formula & space group & system & lab value & method & remark & result \\
\hline
AgCd2AlTe4 & I-42m & (110) surface & - & r²SCAN & - & surface energy 0.30 J/m^2 \\
Bi$_2$Se$_3$O$_{10}$ & C2/c, No. 15 & $\mathrm{Te_{Se}}$ & - & r2SCAN, against HSE06's band edges & - & donor transition level below the conduction band minimum 4.17 eV; acceptor level position above E$_v$ 2.76 eV; deepest defect transition level, from the nearer of the VBM and CBM 2.23 eV; defect luminescence band maximum 3.12 eV; classical capture barrier height in the configuration coordinate diagram 2.32 eV \\
MoNbB (111) surface & Cmcm, No. 63 & - & - & RPBE & on (111), O next to Nb, H to B and Nb & RPBE energy barrier for dissociative chemisorption of H$_2$O(g) 0.00 eV; RPBE activation energy for H$_2$O* dissociation 0.55 eV; E$_{TS}$ for H$_2$O dissociation in RPBE 0.00 eV \\
Er$_2$Ba$_3$O$_5$I$_2$ (100) surface & I4/mmm, No. 139 & atoms: as cut & - & r²SCAN & 4f levels left out & IE (semilocal DFT) 4.81 eV; EA (semi-local DFT) 0.52 eV \\
Ru$_{15}$SnC$_{64}$O$_{64}$ & C2/m, No. 12 & - & - & r2SCAN+rVV10 & - & density 2.58 g/cc; formation energy with respect to competing phases 278 meV per atom; atomization energy per atom 6.07 eV/atom \\
Pt3Si2 & Cmcm & (110) surface & - & r²SCAN & - & surface energy 1.22 J/m^2 \\
WNiBa$_2$O$_6$ & Fm$\bar{3}$m, No. 225 & - & ordered moment = 2.3 μB (perovskite, for Ni, neutron diffraction) & r2SCAN+U & - & maximum local magnetic moment 1.73 Bohr magnetons; magnetization 0.00 T; FM stabilisation energy against the most favourable competing order -12 meV per magnetic atom \\
GaCsSe$_3$ & P2$_1$/c, No. 14 & - & - & r2SCAN+rVV10 & - & elongation ratio of the Wulff shape 2.431; particle flatness (Wulff model) 1.07; Wulff area fraction of the main facet family 46 %; weighted surface energy of the Wulff shape 0.25 J/m^2; E$_f$ of a 5 nm nanoparticle -0.869 eV/atom; Wulff shape sphericity Ψ 0.84 \\